PET-MAD-S 1.6 (machine-learned potential) gives BaScCuTe$_3$ in Cmcm a mean atomic volume of 29.5 Å³/atom.

r2SCAN+SOC predicts that Hf$_2$NbC$_3$ in P$\bar{3}$m1 has a formation energy per atom of -1.01 eV/atom.

HSE06 predicts that TaTi$_2$Mo$_3$ in P4/mmm has a lowest q = 0 optical phonon frequency ν$_{opt}$ (minus sign if imaginary) of -75.22 cm^-1.

r2SCAN+rVV10 gives zirconium molybdate in C2/m ([100]–[010] shear strain: +1.12%) a strain energy of 0.242 meV/atom and a τ$_{shear}$ of 0.478 GPa.

r2SCAN gives Ta$_2$VN$_3$ in P$\bar{6}$2c (cell parameters taken from Ta$_2$NbN$_3$) an average nearest-neighbour interatomic distance of 2.081 Å and a mean V-site bond distance (CN = 6) of 2.169 Å.

r2SCAN gives Sc2GaP in Cmcm (remark: without LO-TO splitting) a maximum zone-center phonon frequency (no LO-TO splitting) of 367 cm^-1.

r2SCAN gives Al$_2$B$_2$PAs$_3$ in Cm a lowest q = 0 optical phonon frequency ν$_{opt}$ (minus sign if imaginary) of 81.95 cm^-1.

PET-MAD-S 1.6+D3(BJ) (machine-learned potential) gives KBaHgSb in F$\bar{4}$3m a mean atomic volume of 35.2 Å³/atom.